Calculated properties

A Sn$_{Hf}$ center in Y$_{2}$HfN$_{3}$ [P-3m1, No. 164] (substitution level 1/4) was studied in HSE06, where its density of states within about 0.4 eV of the Fermi level equals 0.196 states/eV per atom. A Sc$_{Ti}$ center (site 4 of 5) in Nb$_{3}$Ti$_{5}$C$_{8}$ [R3m, No. 160] (20% Sc-doped) was studied in HSE12s, where its density of states within about 0.4 eV of the Fermi level equals 0.190 states/eV per atom. Within HISS, a Pb$_{Si}$ center in Nb$_{3}$Si$_{2}$ [P4/mbm, No. 127] (substitution level 1/12) is found to have a density of states within about 0.4 eV of the Fermi level of 0.402 states/eV per atom. SrMg$_{2}$Au$_{4}$Al [R-3m, No. 166] was studied in vdW-DF-C09, where its density of states within about 0.4 eV of the Fermi level equals 0.355 states/eV per atom.